## Cu1 Se2 Y1 [No. 14], point defect V$_\text{Cu}$[0], cell size N$_{atoms}$ = 32
hybrid DFT (HSE06) results
calculated widest gap near the Fermi level: 1.865 eV
calculated gap between filled and empty levels: 0.000 eV

## Ge2 Ir2 Pr1(100) surface [No. 129], 4.2 Å thick layer
PBEsol+SOC results
calculated band gap: 0.00 eV

## P2 Y1 Zr1 [No. 166], point defect Zr$_\text{i}$[0], 28-site supercell, all Δμ = 0 relative to the elemental phases
DFT (LDA) results
remark: doubtful: it includes the strain energy of another functional's geometry
defect formation energy: 3.86 eV

## As2 Mo1 Sc6(10$\bar{1}$0) surface [No. 189], 6.3 Å thick layer
r2SCAN+SOC results
density of states within about 0.2 eV of the Fermi level: 0.703 states/eV per atom